Computed values

rhombohedral Ir3TiO8 (space group R-3) / PET-MAD-S 1.6 (machine-learned potential) / polycrystalline shear modulus in the Voigt-Reuss-Hill approximation 153.1 GPa / Young's modulus (Voigt–Reuss–Hill average) 386.8 GPa / elastic stiffness constant C11 477.9 GPa / elastic stiffness constant C12 156.6 GPa / elastic stiffness constant C13 174.1 GPa / elastic stiffness constant C33 487.5 GPa
rhombohedral ordered Cd0.4Zn0.6S0.2Se0.8 (space group R3m) / PET-OMat-S (machine-learned potential) / polycrystalline shear modulus in the Voigt-Reuss-Hill approximation 21.81 GPa / Young's modulus (Voigt–Reuss–Hill average) 57.36 GPa / elastic stiffness constant C11 84.15 GPa / elastic stiffness constant C12 35.79 GPa / elastic stiffness constant C13 32.16 GPa / elastic stiffness constant C33 97.14 GPa
tetragonal Sn2BeMgAs4 (space group I-4) / PET-OMAD-S (machine-learned potential) / polycrystalline shear modulus in the Voigt-Reuss-Hill approximation 26.12 GPa / Young's modulus (Voigt–Reuss–Hill average) 67.70 GPa / elastic stiffness constant C11 75.69 GPa / elastic stiffness constant C12 43.92 GPa / elastic stiffness constant C13 43.82 GPa / elastic stiffness constant C33 84.19 GPa
trigonal SnGeSiO6 (space group P312) / rigid-ion Morse (force field) / polycrystalline shear modulus in the Voigt-Reuss-Hill approximation 135.2 GPa / Young's modulus (Voigt–Reuss–Hill average) 342.9 GPa / elastic stiffness constant C11 461.3 GPa / elastic stiffness constant C12 183.7 GPa / elastic stiffness constant C13 141.6 GPa / elastic stiffness constant C33 377.0 GPa